## amorphous HfO$_2$ with 6.7×10¹⁴ OH/cm², reaction Hf(NMe2)4 → HfC8H24N4(H)* (in which the surface's O-H bond parts, with what it took from the surface in brackets; Hf(NMe2)4 = tetrakis(dimethylamido)hafnium) at a full inhibitor layer of 1-hexyne (bound by BuCCH + OH* → C6H9* + H2O; 5.0 per nm²), less one molecule per cell,, 1.19 nm² cell
HSE06-D3(BJ)//r2SCAN+rVV10 results
remark: not checked against measurements; from a constrained structure, not a true saddle; one patch of a glass that a learned potential made; the top may be a constrained point on the way into the layer
saddle-point energy relative to the isolated reactants: -0.42 eV